Simulation summary

1. Mo/AlGaAs2(001): DFT-r2SCAN energy per unit interface area 1.48 J/m²
2. ScRh/InGaP2(001): DFT-r2SCAN energy per unit interface area 0.21 J/m²
3. NiSi2 on Si(110), with segregated Zn: r2SCAN with HSE06 band edges (remark: this method failed its lab check) electron injection barrier 0.46 eV, hole injection barrier 0.66 eV
4. GdB6/GaN(10-10): r2SCAN with HSE06 band edges (remark: this method failed its lab check; 4f levels left out) electron injection barrier 0.71 eV, hole injection barrier 2.44 eV
5. WTeS on MoSSe: r2SCAN+rVV10 with HSE06 band edges CBM of WTeS relative to MoSSe -0.712 eV
6. orthorhombic ZnGeN2(010)/cubic Mg2Ge(111) heterojunction: r2SCAN+rVV10 with HSE06 band edges VBM of ZnGeN2 relative to Mg2Ge -2.12 eV, CBM of ZnGeN2 relative to Mg2Ge 0.72 eV
7. AgMg(110) in contact with ZrSi(210): r2SCAN+rVV10 ideal work of separation (W_sep) 2.11 J/m², metal–substrate work of adhesion W_a (not exceeding 2σ_metal) 2.11 J/m², contact angle (CA) 20 °, interface spacing 1.96 Å
8. tetragonal ZnGeAs2(110)/cubic Ge(110) heterojunction: DFT-HSE06 (remark: not checked against measurements) VBM of ZnGeAs2 relative to Ge -0.48 eV, CBM of ZnGeAs2 relative to Ge -0.15 eV
9. PtTe2/PtSeTe vdW heterojunction: HSE06 with r2SCAN's spin-orbit shift theoretical band gap of PtSeTe 1.131 eV, theoretical band gap of PtTe2 0.646 eV
10. a-Ta0.5Ti0.5O1.64N0.41/GaN interface: r2SCAN with hybrid band edges (remark: a learned potential made the glass) valence band discontinuity (barrier for holes from GaN into Ta0.5Ti0.5O1.64N0.41) 0.08 eV
11. P63/m Si3N4(10-10) on R-3m Bi2Te2Se(0001): r2SCAN+rVV10 separation work 0.68 J/m², shortest nearest-neighbour distance across the interface 2.19 Å, dipole-induced potential shift at the interface 1.22 eV
12. In0.5Ga0.5Sb/Al0.5625Ga0.4375As0.125Sb0.875 interface (substrate: AlSb(001)): HSE06+SOC CBM of Al0.5625Ga0.4375As0.125Sb0.875 relative to In0.5Ga0.5Sb 0.466 eV, VBM of In0.5Ga0.5Sb relative to Al0.5625Ga0.4375As0.125Sb0.875 0.370 eV, theoretical band gap of In0.5Ga0.5Sb 0.309 eV, theoretical band gap of Al0.5625Ga0.4375As0.125Sb0.875 1.144 eV